Computed values

Calculations on the (11-20) surface plane of Zr2Nb3Re (R-3m) with r2SCAN yield a γ_surf of 2.41 J/m2.
Calculations on the (1 0 1) surface plane of LiZn2GaS4 (I-42m) with r2SCAN yield a γ_surf of 0.63 J/m2.
With r2SCAN+D4, we obtain for the (0 1 0) surface plane of Bi2S2ICl (Pmm2) a γ_surf of 0.25 J/m2.
With r2SCAN, we obtain for the (10-12) surface of ThAl2 (P6/mmm) a γ_surf of 1.57 J/m2.
Calculations on the (2 3 0) surface plane of wurtz-stannite Ag2CdGeS4 with r2SCAN+rVV10 (remark: perhaps lowered by a distortion) yield a γ_surf of 0.43 J/m2.
With r2SCAN, we obtain for the (100) surface of ErPdSb (F-43m) a γ_surf of 1.16 J/m2.
With r2SCAN, we obtain for the (1 1 0) surface plane of CaCu3Mn2Ru2O12 (C2/m) a γ_surf of 1.44 J/m2.
Calculations on the (100) surface of Ba2GeO4 (Pna21) with r2SCAN yield a γ_surf of 0.74 J/m2.
With r2SCAN+rVV10, we obtain for the (0001) surface of NaTl (P63/mmc) a γ_surf of 0.22 J/m2.
Calculations on the (0 0 1) surface plane of SrMg9Ag3 (C2/m) with r2SCAN yield a γ_surf of 0.86 J/m2.
Calculations on the (0001) surface plane of Ca3AlN3 (P63/m) with r2SCAN yield a γ_surf of 0.67 J/m2.
Calculations on the (2 0 -1) surface plane of K2Mg2ZnO4 (C2/c) with r2SCAN yield a γ_surf of 0.78 J/m2.